Computed values

Crystal, Space group, Case, Functional, Result, experiment
C3NYZr3, P4/mmm, -, DFT-r2SCAN, B_0 210 GPa, -
AlPbRh2, P63/mmc, -, DFT-r2SCAN, mass density 10.59 g/cm3; decomposition energy (negative if stable) 244 meV per atom; cohesive energy 4.74 eV atom⁻¹; DOS at the Fermi level 0.41 per eV per atom, -
Cl4O3S2, P3, -, rev-vdW-DF2, mass density 1.84 g/cm3; decomposition energy (negative if stable) 117 meV per atom, -
CsF6NaTh, P-3, -, DFT-r2SCAN, B_0 41 GPa, -
LiNa2Pd3, P63/mmc, -, DFT-r2SCAN, B_0 62 GPa, -
AgCuF5Rb, C2/c, -, r2SCAN+rVV10, E_f -2.0 eV atom⁻¹, -
B2MoRh2, Cc, -, DFT-r2SCAN, E_f -0.3 eV atom⁻¹, -
CoFeSc6, Amm2, -, DFT-PBEsol, net spin moment 0.0 μB/atom, -
Be2CaF6, C2, -, DFT-HSE06, E_f -3.6 eV atom⁻¹, -
F6Li2Si, P42/mnm, -, DFT-PBE, E_f -3.1 eV atom⁻¹, F6Li2Si (P321): formation enthalpy = -704.4 kcal/mol (298 K)
NaO3Os, P21/m, -, DFT-PBEsol, volume 11 Å3/atom, -
ordered Cu3Ta0.5Nb0.5Se4, F-43m, -, DFT-HSE06, calculated energy band gap 2.3 eV, -
BaTeCl6, P63/m, -, DFT-HSE06, calculated energy band gap 3.5 eV, -
Au2F15Sc3, P-1, -, r2SCAN+rVV10, mass density 3.79 g/cm3; decomposition energy (negative if stable) 49 meV per atom; cohesive energy 4.66 eV atom⁻¹, -
AcPtAl, P4/nmm, compare: elements, DFT-PBEsol, GGA-PBEsol atomic volume 22.87 Å3/atom; PBEsol formation enthalpy ΔH_f at 0 K -0.933 eV atom⁻¹, -
Ho3Os4Ge13, Pm-3n, -, DFT-r2SCAN, E_f -0.3 eV atom⁻¹, -
AlCl2STl, Pnma, -, DFT-r2SCAN, calculated energy band gap 2.0 eV, -
HNaO, I41md, -, DFT-HSE06, calculated minimum vertical gap between the valence and conduction bands 5.50 eV, -
PdSe6Cl2, P21/c, -, r2SCAN+rVV10, mass density 4.64 g/cm3; decomposition energy (negative if stable) 7 meV per atom; cohesive energy 2.86 eV atom⁻¹, -
FeRu2Sc, Fm-3m, -, DFT-r2SCAN, largest atom-resolved magnetic moment 3.33 Bohr magnetons; saturation magnetisation μ_0M_s 0.00 T; spin polarization ratio at the Fermi energy (absolute value) 0.0 %; energetic preference for ferromagnetism over the lowest-lying alternative ordering -25.9 meV per magnetic atom, -
KO5PTc, C2/c, -, DFT-HSE06, net spin moment 0.0 μB/atom, -
PbFCl-type BaClF, -, -, DFT-r2SCAN, E_f -3.6 eV atom⁻¹, -
CKN, R3m, compare: mixture, PBEsol against the same mixture, formation energy with respect to competing phases (PBEsol) 239 meV per atom, -
FeMnRbS3, C2221, compare: mixture, LDA against the same mixture, LDA energy relative to the mixture of competing phases -124 meV per atom, -